r2SCAN+rVV10 on rescaled rev-vdW-DF2 geometries predicts that the Al_Mo defect 5.2 Å below the Mo(111) surface (remark: the same calculation in rev-vdW-DF2 missed its lab check on pure metals) has a reaction energy ΔE for host + Al(s) → Al-substituted host + Mo(s) of -0.11 eV.

rev-vdW-DF2 predicts that substitutional O at a top-layer Al site of the Al/Ru-terminated RuAl(110) surface (oxygen relaxes away from the ideal site) (remark: this method missed its lab check on pure metals; metastable, as the impurity lies lower away from the site) has an E_f(O_Al) referenced to H₂O(g) − H₂(g) and solid Al of 2.47 eV and a segregation energy relative to the equivalent site 4.2 Å below the surface (negative if this site is favored) of -2.08 eV.

RPBE on rescaled rev-vdW-DF2 geometries predicts that Cu in place of one Sc atom 4.8 Å below the Sc-terminated ScSi(010) surface (axes c < a < b, Cu relaxes off the site) (remark: the same calculation in rev-vdW-DF2 missed its lab check on pure metals; run without spin, though it may be magnetic) has a reaction energy ΔE for host + Cu(s) → Cu-substituted host + Sc(s) of 2.48 eV.

BEEF-vdW on rescaled rev-vdW-DF2 geometries gives Pt in place of one Si atom 1.9 Å below the Si-terminated NbSi2(10-12) surface (remark: the same calculation in rev-vdW-DF2 missed its lab check on pure metals) a reaction energy ΔE for host + Pt(s) → Pt-substituted host + Si(s) of 0.80 eV and a segregation energy relative to the equivalent site 4.1 Å below the surface (negative if this site is favored) of -0.42 eV.